Calculated properties

Within binary-encounter-Bethe (BEB) theory on G0W0 levels//ωB97X-D3(BJ), gaseous Rh(O2CH)3 (name: tris(formato)rhodium) (remark: not checked against measurements) is found to have a peak electron-impact TICS of 20.8 Å² and an electron impact energy at maximum σ_ion of 92 eV.

Pd on W's site in W2N in I41/amd was studied in RPBE on r2SCAN geometries (remark: not checked against measurements; the host's order may not be its lowest), where its solution energy of Pd relative to bulk Pd and bulk W equals 0.23 eV.

the reaction PtF5* → PtF4* + F* on Pt(111) was studied in harmonic transition-state theory on optB88-vdW//rev-vdW-DF2 (remark: the same calculation in rev-vdW-DF2 missed its lab check on barriers), where its log10 of the forward rate constant in s⁻¹ at 200 °C equals 7.6, its log10 of the forward rate constant in s⁻¹ at 300 °C equals 8.6, its log10 of the forward rate constant in s⁻¹ at 400 °C equals 9.2 and its log10 of the reverse rate coefficient in s⁻¹ per surface site at 300 °C, for unit coverages of the reacting species equals 3.8.

Within r2SCAN, an In atom (with a share of the trapped electrons; neighbours O at 2.17, 2.24, 2.26, 2.27 and 2.31 Å; nearest metal In at 3.09 Å; 1.74 Å from the defect) at an O vacancy (charge 0; the missing O was bonded to 2 In and 1 Ga; nearest metals In at 1.7 Å, In at 1.9 Å, Ga at 2.6 Å, Ga at 3.1 Å and Ga at 3.4 Å) in amorphous indium gallium zinc oxide with an atomic ratio of In:Ga:Zn = 3:2:1 (remark: not checked against measurements; a learned potential made the glass; with the core hole its sign may differ) is found to have an initial-state In 1s core-level shift (CLS) from the mean In binding energy in the defect-free film of 0.07 eV and an In 1s BE shift (initial state only, same atom, defective minus pristine) of 0.34 eV.

Within transition-state theory with Eckart tunneling on PW6B95-D3(BJ)//ωB97X-D3(BJ), the gas-phase abstraction Ni(tmeda)Cl2 + Cl → Ni(CH3N(CH3)CH2CHN(CH3)CH3)Cl2 + HCl (tmeda: tetramethylethylenediamine) (remark: not checked against measurements; spin-contaminated; part of the path wasn't followed, so the barrier may be higher; overstated, as the saddle lies below the reactants) is found to have a log10 of the bimolecular rate constant in cm³/(molecule·s) at 100 °C (high-pressure limit) of -9.4, a log10 of the bimolecular rate constant in cm³/(molecule·s) at 200 °C (high-pressure limit) of -9.4, a log10 of the bimolecular rate constant in cm³/(molecule·s) at 300 °C (high-pressure limit) of -9.3 and a log10 of the bimolecular rate constant in cm³/(molecule·s) at 400 °C (high-pressure limit) of -9.4.

Within HSE06, an Au dopant on an Al site in aluminium nitride (charge -1, spin 1/2, about C3v symmetry, nucleus: Au with 4 N at 2.15 to 2.20 Å, part of the defect and with the most spin) is found to have a net spin within the atom's Voronoi cell of 0.396 electrons, a Ns↑ − Ns↓ in the atom's PAW sphere of -0.009 electrons, a spin-up minus spin-down p occupation in the atom's PAW sphere of 0.038 electrons and an integrated d spin density inside the atomic PAW sphere of 0.346 electrons.

Within r2SCAN+rVV10, a niobium adatom on ruthenium (10-10) (remark: this method missed its lab check on metal adatoms; the slab's magnetism may be an artefact) is found to have an energy of adsorption from the free atom (negative for stable adsorption) of -7.089 eV.

Within rev-vdW-DF2//r2SCAN+rVV10, the reaction 1/2 S2(g) → S(surface) on initially bare Al(100), after adsorbing 9.4 S per nm² (1.27 nm² cell) (remark: r2SCAN+rVV10 missed its lab check; a rebuilt layer, which a real surface needn't reach) is found to have a coverage-averaged reaction energy, 0 → this coverage of -2.53 eV and an average reaction energy from 6.3 per nm² to this coverage of -2.34 eV.

Within ωB97M-V/SMD//B3LYP-D4, the Si-C bond-breaking step in the aqueous etch of Si(OH)F2-CH3 (low-k organosilicate glass cluster model) by two HF (extra explicit H2O: 3, etchant: 1 mol/L, preassociated, mechanism: associative) (remark: this method missed its lab check; B3LYP-D4 and ωB97M-V disagree, so the saddle may be misplaced) is found to have a Gibbs free energy barrier at 25 °C (largest rise from the reactants or any preceding minimum) of 136.9 kJ mol⁻¹ and a base-10 logarithm of the per-bond Eyring rate in s⁻¹ at 25 °C and a pre-associated etchant concentration of 1 mol L⁻¹ of -11.2.

Within rev-vdW-DF2, an ordered monolayer of the alkyne C8H6 (R-C≡CH → RCC* + ½ H2, R = phenyl) on unmodified iridium (111) (areal density 4.49 nm⁻², 2-molecule supercell) (remark: this kind of calculation missed its lab check; such tilts were far too large) is found to have an average cant angle of the tails, measured from the surface normal of 20 degrees.

B in an interstitial position in tetragonal ordered Ga0.5Al0.5Sb in P-4m2 (alloy with an ordered atomic arrangement) was studied in r2SCAN+rVV10 with HSE06 band edges (remark: a lower state may be missing; a further charge may be stable), where its lowest thermodynamically stable charge state equals -1 e.

Within r2SCAN+rVV10, a top Zr atom (originally bonded to 6 F; already out on the surface, 6.4 Å from its lattice site) carrying 2 Cl (the surface has 2 F fewer) on fluorinated (-111) facet of m-ZrO2 carrying 18.0 F per square nanometre (for a reconstructed variant of the surface, lateral cell area 1.33 nm²) (remark: the surface has many rebuilt forms, and lower ones may exist; the surface is metastable, as it has a lower form) is found to have a QTAIM charge of the Zr atom of 2.65 e, a total Bader charge of the ligands of -1.21 e, an outward shift of the Zr atom of 0.01 Å, a shortest Zr–surface bond length of 2.19 Å and a number of remaining Zr–surface bonds of 3.

Rh on Al's site in InAl3P4 in P-43m (an ordered alloy) was studied in HSE06, where its spectral width of the emission at T = 300 K (h⁺ capture, initial q = -1) equals 0.26 eV.

BCl3 on the P-dimer-terminated InP(100)-(2×2) surface with one H on each dimer (molecular adsorption, coverage 0.72 nm⁻²) was studied in r2SCAN+rVV10, where its shortest adsorbate–surface B–P distance equals 1.99 Å and its largest adsorption-induced change in B-Cl bond length equals 0.159 Å.

Within r2SCAN, a defect pair of a Li dopant on a Zn site and a Li dopant on a Zn site in monoclinic indium gallium zinc oxide in P2/m (ordered cations, spin moment of 1 μB in the -1 charge state and 0 μB in the -2 charge state) (remark: the pair isn't bound at some charges) is found to have a generalized coordinate change ΔQ, charge states -1/-2 of 4.43 amu^½ Å and a maximum atomic displacement between charge states -1 and -2 of 0.32 Å.

Within PBEsol (partly with r2SCAN force constants) + T-matrix and Boltzmann transport, a C dopant on an O site in m-zirconium oxide (O_3c site, defect charge -2, N_def = 1×10²⁰ cm⁻³, scattering by carriers omitted) (remark: the same calculation in r2SCAN missed its lab check on dopants that give free carriers; the host's anharmonic force constants fit less well than usual) is found to have a mean phonon-defect scattering rate at 1.5 THz (mass perturbation only) of 0.0012 ns⁻¹, a mean phonon-defect scattering rate at 2 THz (mass perturbation only) of 0.0040 ns⁻¹, a mean phonon-defect scattering rate at 3 THz (mass perturbation only) of 0.029 ns⁻¹, a mean phonon-defect scattering rate at 4 THz (mass perturbation only) of 0.45 ns⁻¹, a mean phonon-defect scattering rate at 6 THz (mass perturbation only) of 2.2 ns⁻¹ and a mean phonon-defect scattering rate at 8 THz (mass perturbation only) of 12 ns⁻¹.

Within G0W0@ωB97X-D3(BJ)//ωB97X-D3(BJ), gaseous ZnMe(dmp) (name: (3-dimethylaminopropyl)(methyl)zinc) (remark: not checked against measurements) is found to have an EB of occupied level 14 (numbered from the HOMO, degenerate levels grouped) of 16.0 eV, an EB of occupied level 15 (numbered from the HOMO, degenerate levels grouped) of 16.7 eV, an EB of occupied level 16 (numbered from the HOMO, degenerate levels grouped) of 16.8 eV, an EB of occupied level 17 (numbered from the HOMO, degenerate levels grouped) of 18.8 eV, an EB of occupied level 18 (numbered from the HOMO, degenerate levels grouped) of 20.3 eV and an EB of occupied level 19 (numbered from the HOMO, degenerate levels grouped) of 21.0 eV.

Within optB88-vdW//rev-vdW-DF2, the reaction CoCp(CO)* → Co(CO)* + (Cp)* on Co/Si-terminated CoSi2(110) (remark: the same calculation in rev-vdW-DF2 missed its lab check; the path may rise further; only an estimate, as no saddle converged) is found to have an energy barrier for the surface reaction from the adsorbed initial state of 1.59 eV.

Within r2SCAN+rVV10//rev-vdW-DF2, the cleavage reaction H2O2(a) → 2 OH(a) on the PF3-covered Rh(111) facet (3.0 PF3 per square nanometre) (supercell area of 1.01 nm²) (remark: the same calculation in rev-vdW-DF2 missed its lab check on clean surfaces' barriers; any barrier to entering the layer is left out; the slab's lower magnetic state isn't used) is found to have an apparent activation energy relative to the gas-phase reactant of -0.75 eV.

A Ta dopant on a C site in 4H-carborundum (4H, C k site, +3 charge state, off-center Ta, resembling a vacancy–interstitial pair, free-carrier scattering neglected, defect concentration 1×10²⁰ cm⁻³) was studied in PBEsol (partly with r2SCAN force constants) + T-matrix and Boltzmann transport (remark: the same calculation in r2SCAN missed its lab check on dopants that give free carriers; the defect's scattering is probably a little low; from a small supercell, whose images affect the defect strongly), where its mean defect scattering rate of 2 THz phonons equals 6.6 ns⁻¹, its mean defect scattering rate of 3 THz phonons equals 240 ns⁻¹, its mean defect scattering rate of 4 THz phonons equals 580 ns⁻¹, its mean defect scattering rate of 6 THz phonons equals 290 ns⁻¹, its mean defect scattering rate of 8 THz phonons equals 210 ns⁻¹ and its mean defect scattering rate of 12 THz phonons equals 240 ns⁻¹.

A defect pair of a F dopant on an O site and an Al dopant on a Ti site in anatase titanium(IV) oxide (charge +1, spin 1/2, about C1 symmetry, nucleus: Al with 5 O at 1.84 to 1.94 Å and 1 F at 1.90 Å, part of the defect, 1.94 Å from the atom with the most spin) was studied in PBEsol on HSE06 geometries (remark: a lower, rearranged state exists; the isotropic part lacks core polarization), where its isotropic component of the aluminum-27 hyperfine interaction equals -16.1 MHz and its ²⁷Al anisotropic hyperfine constant b (A∥ = a + 2b) equals 0.83 MHz.

Within rev-vdW-DF2, an ordered monolayer of the amine C4H11N (R-NH2 → RNH2*, R = butyl) on bare tetragonal SrTiO3(001), TiO2-ended (remark: not checked against measurements; a small difference, which magnifies errors) is found to have a differential reaction energy per molecule from 3.30 to 4.95 molecules/nm² (negative = favorable) of -1.0 eV.

A Si atom (bonded to 3 Si at 2.32 to 2.36 Å and 1 Ge at 2.40 Å; 3.9 Å from the defect's centre; 6.3 Å into the Si0.75Ge0.25 from the interface) at a Ge vacancy (charge 0; 6.3 Å into the Si0.75Ge0.25 from the interface) in a stack of Si0.75Ge0.25(001)/SiO2 heterostructure with the Si0.75Ge0.25 epitaxially strained to Si was studied in HSE06 (remark: one small model of the interface; the alloy is an ordered stand-in), where its silicon partial atomic charge (IAO scheme, ground state) equals 0.01 e.

the gas-phase reaction of IrF6 with CH3C(O)OH to form Ir(CH3C(O)O)F5 by proton transfer and HF elimination was studied in ωB97X-D3(BJ), where its r(Ir–F) of the reacting bond in the first reactant equals 1.83 Å, its Mayer bond index for the Ir-F bond that reacts in the first reactant equals 0.96, its q(Ir) (Hirshfeld, reactant 1) equals 0.87 e, its length of the reacting H–O bond in the second reactant equals 0.97 Å and its H–O Mayer bond order in the second reactant (reacting bond) equals 0.95.

gaseous SiClBrI2 (name: bromochlorodiiodosilane) was studied in binary-encounter-Bethe (BEB) theory on G0W0 levels//ωB97X-D3(BJ) (remark: not checked against measurements), where its total electron-impact ionization cross section at 10 eV equals 0.0126 Å², its total electron-impact ionization cross section at 12 eV equals 1.42 Å², its total electron-impact ionization cross section at 15 eV equals 5.07 Å², its total electron-impact ionization cross section at 20 eV equals 10.6 Å², its total electron-impact ionization cross section at 30 eV equals 17.1 Å² and its total electron-impact ionization cross section at 50 eV equals 21.0 Å².

The reaction Si-H + HCl → Si-Cl + H2 of one molecule with one Si-H bond in hydrogenated amorphous silicon carbonitride (SiCN:H) with 21% H (modelled as Si46N32C26H28) (mean over 3 typical bonds) was studied in r2SCAN on r2SCAN+rVV10 geometries (remark: the same calculation in r2SCAN+rVV10 missed its lab check on reaction energies; the glass is a bond-switching model; this glass's gap and easiest reactions may be those of defects; many such bonds gave no path), where its energy of reaction (referenced to the free gas and pristine glass, with the byproduct desorbed to the gas phase, negative when favorable) equals -0.70 eV.

the uncharged aqueous species [Hg(NO3)(OH)(H2O)2] (distorted seesaw, singlet, ligand bound by 1 O; ligand, in any protonation state: nitrate) was studied in B3LYP-D4/C-PCM with no outer waters, where its Hg–O(ligand) distance equals 2.128 Å, its Hg–O(hydroxide) bond distance equals 2.024 Å, its minimum Hg–O(H2O) bond distance equals 2.649 Å and its length of the longest mercury–water bond equals 2.660 Å.

Ca-substituted polar orthorhombic HfO2 with Ca on 6.25% of cation sites and 3.12% of the O sites vacant to compensate it ((001)-oriented film at +2% epitaxial strain, biaxial, one Hf30Ca2O62 special quasirandom structure, uniform switching through the t-phase) was studied in LDA (remark: not checked against measurements), where its ΔEsw (switching barrier) equals 51.8 meV per formula unit, its E_reversed − E_initial (dopants fixed in place) equals 31.5 meV per formula unit and its Ps = ΔP/2 along the c axis equals 42.3 μC/cm2.

Within ωB97X-D3(BJ), an intermediate of the gas-phase ligand exchange Mo(CH2CHCH2)Cp(CO)2 + TiCl4 → MoCpCl(CO)2 + Ti(CH2CHCH2)Cl3 (S = 0, new bonds formed and old bonds not yet broken) is found to have a separation of the titanium and carbon atoms between which the reaction forms a bond of 2.16 Å and a Ti-C Mayer bond order (bond formed by the reaction) of 1.02.

Within r2SCAN ΔSCF on r2SCAN+rVV10 geometries, a C atom (in C2H6N; bonded to 3 H and N; one of 2 alike) of the adsorbed product of the step Ta(NMe2)5 → Ta(NMe2)4* + NMe2* on p(2×2) asymmetric-dimer reconstruction of clean Ge(100) (adsorbed at an areal density of 0.78/nm²) (remark: its lab check passed, but had no case like this; the product may have lower forms) is found to have a C 1s binding energy (referenced to the vacuum level of the adsorbate-free surface, calibrated to one measured line) of 290.38 eV.

An O atom (bonded to 2 In, 1 Ga and 1 Zn; 2.88 Å from the defect) at interstitial H (charge +1; as a hydroxyl; nearest metals In at 2.5 Å, In at 2.5 Å, In at 2.7 Å, Zn at 3.0 Å and In at 3.3 Å) in amorphous In-Ga-Zn oxide (In:Ga:Zn = 2:1:2) was studied in r2SCAN (remark: not checked against measurements; a learned potential made the glass; without the cell's charged background, about 0.2 eV higher per unit of positive charge; with the core hole its sign may differ), where its initial-state O 1s core-level shift (CLS) from the mean O binding energy in the defect-free film equals 0.40 eV and its O 1s BE shift (initial state only, same atom, defective minus pristine) equals -0.02 eV.

Within HSE06 + one-dimensional multiphonon theory, an Au dopant on an In site in cubic indium sesquioxide (In site type: 6 × O at mean 2.18 Å, spin polarization 0 μB at q = +2 and 1 μB at q = +1) (remark: one charge is never the lowest (negative U); the carrier changes its orbital on the way; from an extrapolated curve; other routes probably dominate; such values missed their lab check badly, and real capture can be far faster) is found to have a σn (direct multiphonon, 300 K, q = +2) of 7.9e-15 cm², a σn (direct multiphonon, 150 K, q = +2) of 1.8e-14 cm², a σn (direct multiphonon, 450 K, q = +2) of 4.7e-15 cm², an electron capture coefficient Cn at 300 K by direct multiphonon capture, initial charge state +2 of 2e-07 cm³/s and a thermal activation energy of σn near 300 K, electron capture at q = +2 of -0.03 eV.